r2SCAN gives orthorhombic C₂HfTa₂ (#71) an a-axis length of 3.208 Å, a lattice parameter b of 4.337 Å, a lattice parameter c of 9.833 Å, a ρ_calc of 13.70 g/cc, a mean nearest-neighbour (NN) spacing of 2.199 Å and an avg. distance from Ta to its 4 NNs of 2.176 Å.

r2SCAN gives tetragonal GaHfNi₆ (#123) a ρ_calc of 10.55 g/cc, a mean nearest-neighbour (NN) spacing of 2.504 Å, an a-axis length of 3.657 Å, a lattice parameter c of 7.063 Å and a ⟨d⟩ from the Ga site to its 12 NNs of 2.513 Å.